## 4H-SiC, oxygen-boron pair (O_C–B_C), 4H polytype, charge -1, C1 symmetry, atom: the defect's O, with 2 Si as neighbours
DFT-r2SCAN results
Si–O–Si bond angle: 143 °

## diamond cubic Si (space group Fd-3m), oxygen on a lattice site (O_Si), charge +1, C2v symmetry, atom: the defect's O, with 2 Si as neighbours
DFT-r2SCAN results
Si–O–Si bond angle: 140 °